Formula & Symmetry & Case & Functional & Remark & Result \\
\hline
Hf3O8Zr & I-42m, no. 121 & neutral interstitial oxygen, 24-atom simulation cell & HSE06@PBE & - & calculated maximum gap around the Fermi energy 6.183 eV; calculated gap between the highest occupied and lowest unoccupied levels 6.183 eV \\
SnGeSeTe & P4mm & (110) surface, 5.9 Å film & DFT (PBE) & doubtful: it includes the strain energy of another functional's geometry & surface energy per unit area 0.11 J m-2 \\